DFT results

With GW (G0W0@LDA), we obtain for Cd2SSe (space group P-4m2, No. 115) (+4.5% biaxial strain parallel to (001)) a computed energy band gap of 1.29 eV.